At the r2SCAN with semicore states level, an O atom (bonded to 2 In and 1 Ga at 1.87 to 2.14 Å) in amorphous InGaZnO₄ (undefected host, quenched structure no. 1) (remark: such values missed their lab check; a learned potential made the glass) shows a ¹⁷O C_Q of 5.91 MHz.